Simulation summary

Compound; Space group; System; Method; Result; observed
NaCl-type MgTe; -; -; r²SCAN; "electron density-of-states effective mass 0.529 m₀; effective electron mass mn* in the direction of lowest mass 0.241 m₀; maximum directional electron effective mass 0.241 m₀; energy of the next band above the CBM at the same k-point, relative to the CBM 2.55 eV; hole density-of-states effective mass 4.15 m₀; minimum eigenvalue of the hole effective-mass tensor 0.585 m₀"; -
HfAs₂Se₂; P-3m1; -; r2SCAN+D4; "density ρ 6.35 g/cm^3; decomposition energy ΔEd (compound minus competing phases) 12 meV per atom; density of states at the Fermi level 0.10 per eV per atom"; -
AsS; Ccc2; -; r2SCAN+rVV10; "density ρ 3.73 g/cm^3; atomisation energy per atom 3.12 eV/atom"; AsS (realgar, P21/c): density 3.56 g/cm³
Zr₃InC; Pm-3m; wavelength: 450, thickness: 10; PBEsol, from the optical spectrum; ωp,intra 3.19 eV; -